First-principles data

CsC2N5 (space group C2/c, monoclinic), (001) face, thickness t = 9.0 Å; hybrid DFT (HSE06); calculated min. direct gap 5.966 eV
SnCdK2S4 (space group I-42m, tetragonal), (001) face, thickness t = 10.1 Å; r²SCAN+D3(BJ); surface energy σ 1.01 J/m²
SrRuRhP2 (space group I-4m2), (100) surface, 7.9 Å film; DFT (r2SCAN); electronic DOS in a window of about ±0.2 eV centered on the Fermi energy 0.453 states/eV per atom
EuZnSbF (space group P4/nmm); SevenNet-0 (machine-learned potential); heat of formation -1.72 eV atom⁻¹
CuAu5Mn (space group P4/mmm, tetragonal), neutral Cu-on-Au antisite defect (11-fold site), 28-site supercell, all Δμ = 0 relative to the elemental phases; hybrid DFT (HSE06) (remark: doubtful: it includes the strain energy of another functional's geometry); formation energy 0.11 eV
In3Au3Pd2 (space group P31m, trigonal), neutral Pd-on-In antisite defect, supercell size: 24 atoms; mBEEF; electronic DOS in a window of about ±0.4 eV centered on the Fermi energy 0.311 states/eV per atom
NiY2Ge (space group P21/m, monoclinic), (010) face, thickness t = 4.1 Å; DFT (PBEsol); WF 3.11 eV
Nb3TiS6 (space group P6322, hexagonal), substitutional N impurity at the S site, substituted fraction x = 1/24; DFT (PBEsol); electronic DOS in a window of about ±0.4 eV centered on the Fermi energy 0.306 states/eV per atom; electron spin polarization in an energy window around E_F 57.33 %; total spin magnetic moment of the cell 3.056 μB; highest spin magnetic moment among all atomic sites 0.719 μB
Zr3TiNi4Ge4 (space group P-43m); PBE0; K_0 156 GPa
Zn3Be2SSe4 (space group I-4m2, tetragonal), (100) face, thickness t = 5.7 Å; DFT (PBEsol); calculated band gap 1.40 eV
Zn3SeTe2 (space group Pmm2), Sb substituting for Te (site 2 of 3), 1 in 8; hybrid DFT (HSE06) (remark: doubtful: it includes the strain energy of another functional's geometry); energy of substitution 1.93 eV
SnNbTa (space group I4mm, tetragonal), (100) face, thickness t = 12.3 Å; DFT-LDA; calculated band gap 0.00 eV
ZrScGe (space group P4/nmm, tetragonal), (001) face, thickness t = 15.0 Å; hybrid DFT (HSE06) (remark: doubtful: it includes the strain energy of another functional's geometry); surface energy σ 1.01 J/m²
IrSr6Ba8 (space group R-3, rhombohedral), substitutional Rb impurity at the Ba site (12-fold site), substituted fraction x = 1/16; optB88-vdW; electronic DOS in a window of about ±0.4 eV centered on the Fermi energy 0.954 states/eV per atom
AlCuBr4 (space group P-42c, tetragonal), substitutional Zn impurity at the Al site, substituted fraction x = 1/4; BEEF-vdW (remark: doubtful); total spin magnetic moment of the cell 0.999 μB
stannite Cu2ZnGeS4 (space group I-42m), B substituting for Cu, 1 in 8; hybrid DFT (HSE06) (remark: doubtful: it includes the strain energy of another functional's geometry); energy of substitution 3.98 eV